| Formula | Space group | Functional | Result |
|---|---|---|---|
| RbAuH4 | C2/c, no. 15 | DFT-r2SCAN | mean on-site force constant Φii of Rb 26 N/m; mean on-site force constant Φii of Au 380 N/m; mean on-site force constant Φii of H 97 N/m |
| MgAl2Se2S2 | R-3m, no. 166 | r2SCAN+rVV10 | mean on-site force constant Φii of Mg 88 N/m; mean on-site force constant Φii of Al 187 N/m; mean on-site force constant Φii of Se 137 N/m; mean on-site force constant Φii of S 145 N/m |
| HgC4N2H4Cl2 | C2/m, no. 12 | r2SCAN+rVV10 | mean on-site force constant Φii of Hg 87 N/m; mean on-site force constant Φii of C 817 N/m; mean on-site force constant Φii of N 630 N/m; mean on-site force constant Φii of H 231 N/m; mean on-site force constant Φii of Cl 47 N/m |
| BaCu2Ga | R-3m | DFT-r2SCAN | mean on-site force constant Φii of Ba 43 N/m; mean on-site force constant Φii of Cu 81 N/m; mean on-site force constant Φii of Ga 98 N/m |
| Cu3TaTe3Se | R3m, no. 160 | r2SCAN+rVV10 | mean on-site force constant Φii of Cu 79 N/m; mean on-site force constant Φii of Ta 305 N/m; mean on-site force constant Φii of Te 144 N/m; mean on-site force constant Φii of Se 147 N/m |
| Ba2AlTaO6 | Fm-3m | DFT-r2SCAN | mean on-site force constant Φii of Ba 157 N/m; mean on-site force constant Φii of Al 204 N/m; mean on-site force constant Φii of Ta 487 N/m; mean on-site force constant Φii of O 191 N/m |
| La2ZnFeO6 | R-3, no. 148 | r2SCAN+U | mean on-site force constant Φii of La 144 N/m; mean on-site force constant Φii of Zn 184 N/m; mean on-site force constant Φii of Fe 331 N/m; mean on-site force constant Φii of O 131 N/m |
| BaPr2In2O7 | P42/mnm | DFT-r2SCAN | mean on-site force constant Φii of Ba 86 N/m; mean on-site force constant Φii of Pr 206 N/m; mean on-site force constant Φii of In 298 N/m; mean on-site force constant Φii of O 146 N/m |
| Sr5SnSe6 | C2/m | r2SCAN+rVV10 | mean on-site force constant Φii of Sr 77 N/m; mean on-site force constant Φii of Sn 44 N/m; mean on-site force constant Φii of Se 71 N/m |
| AsS2 | P2_1, no. 4 | r2SCAN+rVV10 | mean on-site force constant Φii of As 166 N/m; mean on-site force constant Φii of S 139 N/m |
| Ba2ErCu3O6 | P4/mmm, no. 123 | DFT-r2SCAN | mean on-site force constant Φii of Ba 94 N/m; mean on-site force constant Φii of Er 168 N/m; mean on-site force constant Φii of Cu 227 N/m; mean on-site force constant Φii of O 151 N/m |
| TiFeIrAl | F-43m, no. 216 | DFT-r2SCAN | mean on-site force constant Φii of Ti 240 N/m; mean on-site force constant Φii of Fe 190 N/m; mean on-site force constant Φii of Ir 287 N/m; mean on-site force constant Φii of Al 181 N/m |
| AgInW2O8 | P2/c, no. 13 | DFT-r2SCAN | mean on-site force constant Φii of Ag 55 N/m; mean on-site force constant Φii of In 245 N/m; mean on-site force constant Φii of W 741 N/m; mean on-site force constant Φii of O 254 N/m |
| SrSO4 | P6_422, no. 181 | DFT-r2SCAN | mean on-site force constant Φii of Sr 116 N/m; mean on-site force constant Φii of S 1257 N/m; mean on-site force constant Φii of O 361 N/m |
| Ca2GaSbSe5 | Cmc2_1, no. 36 | r2SCAN+rVV10 | mean on-site force constant Φii of Ca 50 N/m; mean on-site force constant Φii of Ga 158 N/m; mean on-site force constant Φii of Sb 106 N/m; mean on-site force constant Φii of Se 92 N/m |
| SrAl2Si2O8 | C2/c, no. 15 | DFT-r2SCAN | mean on-site force constant Φii of Sr 88 N/m; mean on-site force constant Φii of Al 484 N/m; mean on-site force constant Φii of Si 776 N/m; mean on-site force constant Φii of O 348 N/m |
| K3Tb(PO4)2 | P2_1/m, no. 11 | DFT-r2SCAN | mean on-site force constant Φii of K 52 N/m; mean on-site force constant Φii of Tb 219 N/m; mean on-site force constant Φii of P 1014 N/m; mean on-site force constant Φii of O 317 N/m |
| Mg2CdTeSe2 | Cmc2_1, no. 36 | r2SCAN+rVV10 | mean on-site force constant Φii of Mg 93 N/m; mean on-site force constant Φii of Cd 82 N/m; mean on-site force constant Φii of Te 104 N/m; mean on-site force constant Φii of Se 110 N/m |
| BaCa2Sb2 | P-3m1, no. 164 | r2SCAN+rVV10 | mean on-site force constant Φii of Ba 48 N/m; mean on-site force constant Φii of Ca 68 N/m; mean on-site force constant Φii of Sb 74 N/m |
| 2H-PbI2 | - | r2SCAN+rVV10 | mean on-site force constant Φii of Pb 53 N/m; mean on-site force constant Φii of I 40 N/m |
| W2SeS3 | Pm, no. 6 | r2SCAN+rVV10 | mean on-site force constant Φii of W 427 N/m; mean on-site force constant Φii of Se 214 N/m; mean on-site force constant Φii of S 225 N/m |
| Rb2TcF6 | P-3m1, no. 164 | DFT-r2SCAN | mean on-site force constant Φii of Rb 36 N/m; mean on-site force constant Φii of Tc 669 N/m; mean on-site force constant Φii of F 126 N/m |
| BiGaRuO6 | P4_2nm, no. 102 | DFT-r2SCAN | mean on-site force constant Φii of Bi 360 N/m; mean on-site force constant Φii of Ga 213 N/m; mean on-site force constant Φii of Ru 531 N/m; mean on-site force constant Φii of O 208 N/m |
| BaGdCuSe3 | Cmcm | r2SCAN+rVV10 | mean on-site force constant Φii of Ba 65 N/m; mean on-site force constant Φii of Gd 125 N/m; mean on-site force constant Φii of Cu 54 N/m; mean on-site force constant Φii of Se 100 N/m |